{"formula": "(110)-oriented silicon with hydrogen surface termination outside the reaction site", "case": "band of the Si-P stretch of PH2 bonded to Si (mixed with the motion of the slab's own bonds; one mode per cell) at the reacting site after the step PH3(g) → PH2* + H* (at two bonded surface atoms (bare Si and bare Si)), computational cell 1.3 nm² in area", "xc": "GGA-PBEsol", "remark": "not checked against measurements; the product may have lower forms; rough, from few k-points", "integrated IR absorption intensity per cell, summed over both in-plane polarisations [km/mol]": 6.2}
{"formula": "(101)-oriented alpha-cristobalite SiO2 with 4.9 surface NH2 sites per nm²", "case": "band of the symmetric N-H stretch of hydrogen-bonded NH2 bonded to Si (one mode per cell) at the reacting site after the step N-H* + Hf(NEtMe)4 → N-Hf(NEtMe)3* + HNEtMe, computational cell 1.6 nm² in area", "xc": "rev-vdW-DF2", "remark": "not checked against measurements; one of several forms of this termination; the product may have lower forms", "IR intensity per cell with the field normal to the surface [km/mol]": 64}